DFT results

## NiSi2 (nickel disilicide) [Fm-3m], diffusion of interstitial Ge
r²SCAN results
Bader charge of Ge (at the transition state): -0.37 e
magnetic moment of Ge (at the transition state): 0 μB
relaxation volume (at the transition state): 23.7 Å³
shortest Ge-Si distance (at the transition state): 2.24 Å
shortest Ge-Ni distance (at the transition state): 2.33 Å

## sapphire (alumina), pair made of a Mg dopant on an Al site and a Ge dopant on an Al site, charge 0, atom: Ge with 6 O at 1.88 to 1.92 Å, part of the defect
r²SCAN results
Bader charge of Ge (ground state): 2.53 e

## hexagonal lanthanum oxide [P-3m1], pair made of an Y dopant on a La site and a Ge dopant on a La site, charge -3, atom: Ge with 2 O at 1.99 to 2.09 Å and 1 La at 3.17 Å, part of the defect
r²SCAN results
Bader charge of Ge (ground state): 0.22 e

## Ru (ruthenium) [P63/mmc], (0001) cleavage through a layer of substitutional Ge on Ru sites, 3.95 Ge per nm² or 1 per 4 primitive cells of the plane, neutral cell, cut between atomic planes 2.13 Å apart, with Ge in the crystal before cleaving
r²SCAN results
remark: r2SCAN probably overstates the clean faces' magnetism
Bader charge of Ge: 0.29 e
shortest Ge-Ru distance: 2.667 Å
expansion normal to the sheet: -0.02 Å

## OH/H-terminated Ge(100)-(2×1) (one of each per dimer, all OH on the same side of the dimer row), surface Ge atom (bonded to 3 Ge, and to C of the adsorbate; 1.5 Å below the adsorbate-free surface's top heavy atom) beside reacted ZnEt2 (split into C2H6OZn (with OH from the slab, on O) and C2H5 (on Ge)), coverage 0.78 per nm²
r2SCAN on r2SCAN+rVV10 geometries results
remark: other products may be lower
Bader charge of Ge (ground state): 0.41 e
Bader charge of Ge (with the core hole, counting its charge): 0.06 e

## bare (0001) face of beta-Si3N4, Ge atom (bonded to 4 H) of intact adsorbed GeH4, coverage 0.67 per nm²
r2SCAN on r2SCAN+rVV10 geometries results
remark: the surface is metastable, as it has a lower form; at best metastable, as a reacted form is lower
Bader charge of Ge (ground state): 1.37 e
Bader charge of Ge (with the core hole, counting its charge): 1.33 e
adsorbate's gain of Bader electrons with the core hole (which overstates the charge transfer): 0.35

## Ti2AlN [P63/mmc], Ge dopant on a Ti site
r²SCAN results
Bader charge of Ge: -1.55 e
magnetic moment of Ge: 0 μB
relaxation volume: 4.2 Å³
shortest Ge-Al distance: 2.50 Å
shortest Ge-N distance: 2.81 Å
shortest Ge-Ti distance: 3.04 Å

## bare Si0.5Ge0.5(100), with buckled dimers (p(2×2)), surface Ge atom (bonded to Si and 2 Ge, and to O of the adsorbate; 0.6 Å below the adsorbate-free surface's top heavy atom) beside intact adsorbed O2, coverage 0.82 per nm²
r2SCAN on r2SCAN+rVV10 geometries results
remark: one random arrangement of the alloy; at best metastable, as a reacted form is lower
Bader charge of Ge (ground state): 0.41 e
Bader charge of Ge (with the core hole, counting its charge): 0.09 e

## interstitial Ge in organosilicate glass (SiCOH) where methyl groups number one-third of the Si atoms, charge 0, mean over cells
r²SCAN results
remark: the glass is a bond-switching model
Bader charge of Ge (at the transition state of migration): 0.29 e
net spin moment (at the transition state of migration): 0.0 μB
distance from Ge to its nearest atom (at the transition state of migration): 1.71 Å
strain energy of the glass (at the transition state of migration): 1.13 eV

## bixbyite yttrium oxide, pair made of a Ge dopant on an Y site and a Ge dopant on an Y site, charge 0, on the Y site with 6 O at 2.25 to 2.33 Å and the Y site with 6 O at 2.28 Å, atom: Ge with 3 O at 1.91 to 2.04 Å, part of the defect
r²SCAN results
Bader charge of Ge (ground state): 1.28 e

## Ti3SiC2 (titanium silicon carbide) [P63/mmc], Ge dopant on a Si site
r²SCAN results
Bader charge of Ge: -1.00 e
magnetic moment of Ge: 0 μB
relaxation volume: 1.7 Å³
shortest Ge-Ti distance: 2.70 Å
shortest Ge-Si distance: 3.09 Å

## w-aluminum nitride, pair made of a Ge dopant on an Al site and a B dopant on an Al site, charge -1, atom: Ge with 3 N at 2.00 to 2.05 Å, part of the defect
r²SCAN results
Bader charge of Ge (ground state): 1.04 e

## IrAl [Pm-3m], vacancy-mediated Ge diffusion, on Ir's site, paired with a vacancy of Ir
r²SCAN results
Bader charge of Ge (in the lowest state): -0.72 e
magnetic moment of Ge (in the lowest state): 0 μB
relaxation volume (in the lowest state): -0.7 Å³
shortest Ge-Al distance (in the lowest state): 2.58 Å
shortest Ge-Ir distance (in the lowest state): 2.80 Å